Simulation summary

[r²SCAN] orthorhombic SnAuPd3 (Cmcm): Bader volume averaged over Pd sites = 16.1 Å³, Bader volume averaged over Au sites = 19.3 Å³, Bader volume averaged over Sn sites = 16.5 Å³
[r²SCAN] titanite-type NaTiO5P: Bader volume averaged over Na sites = 8.2 Å³, Bader volume averaged over Ti sites = 6.9 Å³, Bader volume averaged over P sites = 2.8 Å³, Bader volume averaged over O sites = 14.5 Å³
[r²SCAN] orthorhombic Am2YO6 (Immm): Bader volume averaged over Y sites = 11.8 Å³, Bader volume averaged over Am sites = 14.6 Å³, Bader volume averaged over O sites = 12.2 Å³
[r2SCAN+rVV10] triclinic C18H26F12HgN2P2S2 (P-1): Bader volume averaged over F sites = 14.5 Å³
[r²SCAN] rhombohedral BiPd6Ba2As (R-3m): Bader volume averaged over Ba sites = 28.3 Å³, Bader volume averaged over Pd sites = 22.5 Å³, Bader volume averaged over Bi sites = 27.3 Å³, Bader volume averaged over As sites = 17.9 Å³
[r²SCAN] tetragonal Fe2BaSi2 (I4/mmm): Bader volume averaged over Ba sites = 26.5 Å³, Bader volume averaged over Fe sites = 15.0 Å³, Bader volume averaged over Si sites = 22.5 Å³
[r²SCAN] tetragonal Sn4AlAu3Ba2 (P-4m2): Bader volume averaged over Ba sites = 27.1 Å³, Bader volume averaged over Au sites = 28.3 Å³, Bader volume averaged over Al sites = 16.4 Å³, Bader volume averaged over Sn sites = 26.7 Å³
[r²SCAN] cubic UCeK2O6 (Fm-3m): Bader volume averaged over K sites = 18.8 Å³, Bader volume averaged over Ce sites = 15.7 Å³, Bader volume averaged over U sites = 14.1 Å³, Bader volume averaged over O sites = 15.7 Å³
[r²SCAN] V3NiIr2 (Cmmm): Bader volume averaged over V sites = 9.5 Å³, Bader volume averaged over Ni sites = 12.3 Å³, Bader volume averaged over Ir sites = 18.7 Å³
[r²SCAN] hexagonal In3MgLa5 (P6_3/mcm): Bader volume averaged over La sites = 28.2 Å³, Bader volume averaged over Mg sites = 23.8 Å³, Bader volume averaged over In sites = 41.2 Å³
[r2SCAN+rVV10] cubic Y6LaSe8 (Fm-3m): Bader volume averaged over La sites = 21.8 Å³, Bader volume averaged over Y sites = 16.0 Å³, Bader volume averaged over Se sites = 32.7 Å³
[r²SCAN] Ca2Au3Ge (Pmm2): Bader volume averaged over Ca sites = 13.5 Å³, Bader volume averaged over Au sites = 27.5 Å³, Bader volume averaged over Ge sites = 22.9 Å³
[r²SCAN] LaMgRh2 (P4/mmm): Bader volume averaged over La sites = 19.0 Å³, Bader volume averaged over Mg sites = 6.2 Å³, Bader volume averaged over Rh sites = 24.8 Å³
[r²SCAN] rock-salt CaS (Fm-3m): Bader volume averaged over Ca sites = 13.3 Å³, Bader volume averaged over S sites = 32.9 Å³
[r2SCAN+rVV10] orthorhombic Bi2GaRb2Cs (Ibam): Bader volume averaged over Cs sites = 44.2 Å³, Bader volume averaged over Rb sites = 34.6 Å³, Bader volume averaged over Ga sites = 22.4 Å³, Bader volume averaged over Bi sites = 61.0 Å³
[r²SCAN] hexagonal MnMg6N5 (P6_3/mcm): Bader volume averaged over Mg sites = 5.4 Å³, Bader volume averaged over Mn sites = 17.1 Å³, Bader volume averaged over N sites = 19.4 Å³
[r²SCAN] hexagonal Rh7B3 (P6_3mc): Bader volume averaged over Rh sites = 13.8 Å³, Bader volume averaged over B sites = 6.3 Å³
[r²SCAN] Ba6PtAgIn (P312): Bader volume averaged over Ba sites = 43.7 Å³, Bader volume averaged over Pt sites = 50.4 Å³, Bader volume averaged over Ag sites = 57.2 Å³, Bader volume averaged over In sites = 83.7 Å³
[r2SCAN+rVV10] Rb2Tl3AgBr6 (C2/m): Bader volume averaged over Rb sites = 28.2 Å³, Bader volume averaged over Tl sites = 33.7 Å³, Bader volume averaged over Ag sites = 22.1 Å³, Bader volume averaged over Br sites = 39.1 Å³
[r²SCAN] rhombohedral Al2InZnY4 (R-3m): Bader volume averaged over Y sites = 17.9 Å³, Bader volume averaged over Zn sites = 26.2 Å³, Bader volume averaged over In sites = 32.6 Å³, Bader volume averaged over Al sites = 30.9 Å³
[r²SCAN] tetragonal AlPtRhNi (I-4m2): Bader volume averaged over Ni sites = 10.5 Å³, Bader volume averaged over Rh sites = 17.2 Å³, Bader volume averaged over Pt sites = 20.4 Å³, Bader volume averaged over Al sites = 5.1 Å³
[r²SCAN] monoclinic Pb2NaKF6 (P2_1/c): Bader volume averaged over K sites = 19.2 Å³, Bader volume averaged over Na sites = 8.1 Å³, Bader volume averaged over Pb sites = 23.7 Å³, Bader volume averaged over F sites = 16.5 Å³
[r2SCAN+rVV10] triclinic C12H30N2O14 (P-1): Bader volume averaged over C sites = 7.3 Å³, Bader volume averaged over H sites = 5.3 Å³, Bader volume averaged over O sites = 14.9 Å³, Bader volume averaged over N sites = 5.7 Å³
[r²SCAN] triclinic Al2Au8Cu (P-1): Bader volume averaged over Cu sites = 12.0 Å³, Bader volume averaged over Au sites = 20.4 Å³, Bader volume averaged over Al sites = 5.9 Å³